DFT results

At the ωB97M-V with measured sublimation enthalpies level, the reaction RuCp2(g) + 20 H2O(g) → Ru(s) + 10 CO2(g) + 25 H2(g) (remark: this method missed its lab check) shows a ΔH_298K for the reaction of 7.31 eV.

At the ωB97M(2) with measured sublimation enthalpies level, the net reaction MoO2Cl2(gas) + 3 HCOOH(gas) → Mo(solid) + 3 CO2(gas) + 2 HCl(gas) + 2 H2O(gas) (remark: the same calculation in ωB97M-V missed its lab check) shows a ΔH_298K for the reaction of -0.65 eV.

At the CCSD(T) with measured sublimation enthalpies and rev-vdW-DF2's formation energy of the solid level, the reaction IrH(PF3)4(g) + 5/2 [AlI3]2(g) + 13 H2(g) → IrAl(s) + 4 AlF3(g) + 4 PH3(g) + 15 HI(g) shows a ΔH_298K for the reaction of 7.16 eV.

At the CCSD(T) with measured sublimation enthalpies level, the reaction Ir(CH2CHCH2)3(g) + 51/2 H2O2(g) → Ir(s) + 9 CO2(g) + 33 H2O(g) shows a ΔH_298K for the reaction of -86.20 eV.

At the ωB97M-V with measured sublimation enthalpies and rev-vdW-DF2's formation energy of the solid level, the reaction Mo(CO)6(g) + 2 SiH3N(CH3)2(g) → MoSi2(s) + 2 HN(CH3)2(g) + 6 CO(g) + 2 H2(g) (remark: this method missed its lab check) shows a ΔH_298K for the reaction of 1.12 eV.

According to ωB97M-V with measured sublimation enthalpies and rev-vdW-DF2's formation energy of the solid, the reaction Ni(PF3)4(g) + 3/2 AlH(CH3)2(g) → NiAl(s) + 1/2 Al(CH3)3(g) + 4 PF3(g) + 3/2 CH4(g) (remark: this method missed its lab check) has a ΔH_298K for the reaction of -1.74 eV.

According to ωB97M(2) with measured sublimation enthalpies and rev-vdW-DF2's formation energy of the solid, the reaction Co(tmeda)Cl2(g) + 2 SiH3CH3(g) → CoSi2(s) + tmeda(g) + C2H4(g) + 3 H2(g) + 2 HCl(g) (tmeda: tetramethylethylenediamine) (remark: the same calculation in ωB97M-V missed its lab check) has a ΔH_298K for the reaction of 1.58 eV.

At the ωB97M(2) with measured sublimation enthalpies level, the reaction Rh(EtCp)(CO)2(g) + 37/4 O2(g) → Rh(s) + 7 CO2(g) + 2 CO(g) + 9/2 H2O(g) (remark: the same calculation in ωB97M-V missed its lab check) shows a ΔH_298K for the reaction of -38.83 eV.

According to CCSD(T) with measured sublimation enthalpies and rev-vdW-DF2's formation energy of the solid, the reaction TiCpCl3(g) + 9/2 [AlH(CH3)2]2(g) → TiAl(s) + AlCp(g) + 6 Al(CH3)3(g) + AlCl3(g) + 9/2 H2(g) has a ΔH_298K for the reaction of 4.18 eV.

According to ωB97M(2) with measured sublimation enthalpies and rev-vdW-DF2's formation energy of the solid, the reaction Co(EtCp)2(g) + AlI3(g) + 5 H2(g) → CoAl(s) + 7 C2H4(g) + 3/2 I2(g) (remark: the same calculation in ωB97M-V missed its lab check) has a ΔH_298K for the reaction of 5.32 eV.

At the ωB97M-V with measured sublimation enthalpies and rev-vdW-DF2's formation energy of the solid level, the reaction Ni(iPr-amd)2(g) + 2 SiH3CH3(g) → NiSi2(s) + 2 CH3CH(CH3)NC(CH3)NC(CH3)CH3(g) + 3 H2(g) + 2 CH4(g) (iPr-amd: N,N'-diisopropylacetamidinate) (remark: this method missed its lab check) shows a ΔH_298K for the reaction of -1.12 eV.

According to CCSD(T) with measured sublimation enthalpies and rev-vdW-DF2's formation energy of the solid, the reaction 2 Ni(CH2CHCH2)Cp(g) + SiHCl3(g) + 3/5 H2(g) → Ni2Si(s) + 16/5 CpH(g) + 3 HCl(g) has a ΔH_298K for the reaction of 0.81 eV.

At the CCSD(T) with measured sublimation enthalpies and rev-vdW-DF2's formation energy of the solid level, the reaction NbBr5(g) + 2 SiHCl3(g) + 9/2 H2(g) → NbSi2(s) + 5 HBr(g) + 6 HCl(g) shows a ΔH_298K for the reaction of 5.26 eV.

At the ωB97M(2) with measured sublimation enthalpies and rev-vdW-DF2's formation energy of the solid level, the reaction TiBr4(g) + 8 SiH3Cl(g) → TiSi2(s) + 2 SiBr2(g) + 4 SiCl2(g) + 12 H2(g) (remark: the same calculation in ωB97M-V missed its lab check) shows a ΔH_298K for the reaction of 8.06 eV.

At the ωB97M-V with measured sublimation enthalpies and rev-vdW-DF2's formation energy of the solid level, the reaction Ti(CH3)2Cp2(g) + 7 AlH3(N(CH3)3)(g) → Al3Ti(s) + 2 AlCp(g) + 2 AlH2(CH3)(g) + 7 N(CH3)3(g) + 17/2 H2(g) (remark: this method missed its lab check) shows a ΔH_298K for the reaction of 3.61 eV.

According to ωB97M-V with measured sublimation enthalpies, the reaction Ni(CH2CHCH2)2(g) → Ni(s) + 3 C2H2(g) + 2 H2(g) (remark: this method missed its lab check) has a ΔH_298K for the reaction of 4.76 eV.